Simulation summary

crystal	symmetry	system	method	remark	result
Zn₂MgO₃	P3m1, No. 156	Ga_Zn (site 3 of 4), 1 in every 12 substituted	LDA	doubtful: it includes the strain energy of another functional's geometry	substitutional energy 0.1 eV
(112̄0) InAgAu₃ surface	P3m1, No. 156	d_slab = 4.6 Å	PBE	-	surface energy σ 0.6 J/m²
AlGa₄InAs₆	P3m1, No. 156	Al_As[0] (site 3 of 6), periodic cell with 36 atoms	PBEsol	-	mean radial displacement of the defect's first coordination shell (positive outward) 0.018 angstrom; largest host-atom relaxation distance 0.268 angstrom
LiBC5	Amm2	Ni substituting for Li, 25% Ni	PBEsol	-	average DOS within approximately ±0.4 eV of the Fermi level 0.117 states/eV per atom; spin polarization near E_F -31.54 %; M_tot per cell 0.526 μ_B; maximum site-projected spin moment 0.400 μ_B
Sn2S3Se	Pmc21	sheet, 2 layers	revPBE+D3(BJ)	doubtful	VBM depth below vacuum 6.5 eV
Hf₈BN₃O₄	R3̄m, No. 166	-	MACE-MPA-0 (machine-learned potential)	-	second-order elastic constant C44 90.92 GPa; highest Γ-point phonon frequency of the simulation cell 627.7 cm^-1; Poisson's ratio (Hill) 0.317; speed of sound (longitudinal, polycrystalline) 5.003 km/s; transverse elastic wave velocity in the polycrystal 2.590 km/s; θ_D from the mean sound velocity 376.6 K
Ni₅Pt₃Si₈	Cm, No. 8	V_Si[0] (site 2 of 6), vs. pure elements, 32 atoms/cell	r2SCAN	doubtful: it includes the strain energy of another functional's geometry	formation energy 1.7 eV
(110) NiCoSi₂ surface	Pmc2₁, No. 26	d_slab = 11.0 Å	PBE	-	average DOS within approximately ±0.2 eV of the Fermi level 0.491 states/eV per atom
cadmium germanium nitride	R3m, No. 160	-	SevenNet-l3i5 (machine-learned potential)	-	Voigt–Reuss–Hill shear modulus 45.59 GPa; Young's modulus E in the Hill approximation 122.1 GPa; second-order elastic constant C11 176.4 GPa; second-order elastic constant C12 88.44 GPa; second-order elastic constant C13 88.30 GPa; second-order elastic constant C33 281.4 GPa
CrSeTe	P3m1, No. 156	-	r2SCAN	doubtful: it includes the strain energy of another functional's geometry	formation enthalpy -0.5 eV per atom
B1 niobium(IV) carbide	-	-	PBEsol	-	average DOS within approximately ±0.4 eV of the Fermi level 0.355 states/eV per atom
(112̄0) WHfN₂ surface	P6̄m2, No. 187	d_slab = 7.4 Å	PET-OMAD-S (machine-learned potential)	-	surface energy σ 2.4 J/m²